LiAsSe$_{2}$ (Cc) by diffusion Monte Carlo on cohesion (with LDA's fixed nodes, against r2SCAN+rVV10) -> diffusion Monte Carlo correction to the cohesive energy -0.17 eV atom⁻¹
CNS$_{2}$F$_{5}$ (P$\bar{1}$) by diffusion Monte Carlo on cohesion (with LDA's fixed nodes, against r2SCAN+rVV10) -> diffusion Monte Carlo correction to the cohesive energy -0.20 eV atom⁻¹
zinc-blende BeS by diffusion Monte Carlo on cohesion (with LDA's fixed nodes, against r2SCAN+rVV10) -> diffusion Monte Carlo correction to the cohesive energy -0.30 eV atom⁻¹
Be$_{2}$PN$_{3}$ (Cmc2$_{1}$) by diffusion Monte Carlo on cohesion (with LDA's fixed nodes, against r2SCAN) -> diffusion Monte Carlo correction to the cohesive energy -0.13 eV atom⁻¹